CdB4Sn (Pmmm, no. 47) by r2SCAN -> electronic density of states near the Fermi level (within about 0.4 eV) 0.242 states/eV per atom
La6In2CO (P4/mmm, no. 123), barium dopant on a lanthanum site (BaLa) (next to 2 C), 3.33% Ba substitution by r2SCAN -> electronic density of states near the Fermi level (within about 0.4 eV) 0.567 states/eV per atom
Ti2SiGe (C2/m, no. 12), gallium dopant on a silicon site (GaSi), sublattice concentration 1/7 by r2SCAN -> electronic density of states near the Fermi level (within about 0.4 eV) 0.567 states/eV per atom
MnTiP2 (P-3m1, no. 164), selenium dopant on a phosphorus site (SeP), 25% Se substitution by RPBE -> electronic density of states near the Fermi level (within about 0.4 eV) 0.685 states/eV per atom, spin polarisation in the vicinity of the Fermi level -19.86 %, total magnetic moment per cell 5.766 Bohr magnetons, highest spin moment of any atom 2.876 Bohr magnetons
Sn2Ge3 (Cm, no. 8), aluminum dopant on a germanium site (AlGe) (site 6 of 6), sublattice concentration 1/18 by r2SCAN -> electronic density of states near the Fermi level (within about 0.4 eV) 0.118 states/eV per atom
D03 TaW3 by rSCAN -> electronic density of states near the Fermi level (within about 0.4 eV) 0.373 states/eV per atom, ΔH_mix from the Im-3m end members Ta and W -92.89 meV/atom
Li2Si (R-3m) by revPBE -> electronic density of states near the Fermi level (within about 0.4 eV) 0.188 states/eV per atom
Nb2CAs MAX phase by PBEsol -> electronic density of states near the Fermi level (within about 0.4 eV) 0.350 states/eV per atom
NbWC2 (P-6m2, no. 187), selenium dopant on a carbon site (SeC) (next to 3 Nb and 3 W), sublattice concentration 1/16 by PBE -> electronic density of states near the Fermi level (within about 0.4 eV) 0.332 states/eV per atom
HfTiGe2Si2 (F222) by SCAN -> electronic density of states near the Fermi level (within about 0.4 eV) 0.314 states/eV per atom
B2 MgAu (Pm-3m), neutral Au vacancy, 32-atom cell by r2SCAN -> electronic density of states near the Fermi level (within about 0.4 eV) 0.268 states/eV per atom
Fe2CoRh (Fm-3m, no. 225) by LDA -> electronic density of states near the Fermi level (within about 0.4 eV) 1.055 states/eV per atom, spin polarisation in the vicinity of the Fermi level -52.26 %, highest spin moment of any atom 2.831 Bohr magnetons
Nb6BC3 (C2), neutral C vacancy (next to 1 B), 30-atom cell by r2SCAN -> electronic density of states near the Fermi level (within about 0.4 eV) 0.380 states/eV per atom
hexagonal Laves phase TaCr2 by PBEsol -> electronic density of states near the Fermi level (within about 0.4 eV) 0.950 states/eV per atom
ullmannite-type PdSbTe, cobalt dopant on a palladium site (CoPd), sublattice concentration 1/8 by PBE -> electronic density of states near the Fermi level (within about 0.4 eV) 0.476 states/eV per atom
ZrScHg6 (P-6m2), neutral Sc on the Hg site (site 1 of 2), 24-atom supercell by r2SCAN+SOC -> electronic density of states near the Fermi level (within about 0.4 eV) 0.569 states/eV per atom
In4NSb3 (Amm2, no. 38) by revPBE -> electronic density of states near the Fermi level (within about 0.4 eV) 0.302 states/eV per atom
PtNiCuAl3 (P4mm, no. 99), neutral vacant platinum site (VPt), 24-atom supercell by PBEsol -> electronic density of states near the Fermi level (within about 0.4 eV) 0.291 states/eV per atom
W2AlGaB2 (C2) by r2SCAN -> electronic density of states near the Fermi level (within about 0.4 eV) 0.196 states/eV per atom
CuIr (P4/mmm) by PBE -> electronic density of states near the Fermi level (within about 0.4 eV) 1.396 states/eV per atom, ΔH_mix from the Fm-3m end members Ir and Cu 279.5 meV/atom
Si5Ge4Sn (R3m, no. 160), antimony dopant on a germanium site (SbGe) (next to 4 Si), 8.33% Sb substitution by r2SCAN+rVV10 -> electronic density of states near the Fermi level (within about 0.4 eV) 0.164 states/eV per atom
Ni4AgZn5 (P4/mmm) by LDA -> electronic density of states near the Fermi level (within about 0.4 eV) 0.387 states/eV per atom
face-centered cubic Ru, iron substitutional (FeRu), sublattice concentration 1/27 by LAK -> electronic density of states near the Fermi level (within about 0.4 eV) 1.071 states/eV per atom, spin polarisation in the vicinity of the Fermi level -0.31 %, total magnetic moment per cell 1.003 Bohr magnetons, highest spin moment of any atom 3.261 Bohr magnetons
Ga2AsSb (P3m1, no. 156) by PBEsol -> electronic density of states near the Fermi level (within about 0.4 eV) 0.059 states/eV per atom